Zn2WCu12 (C2/m) by HSE06 (remark: doubtful: it includes the strain energy of another functional's geometry) => ΔE_mix vs. R-3m WCu4 and R-3m ZnCu4 97.72 meV/atom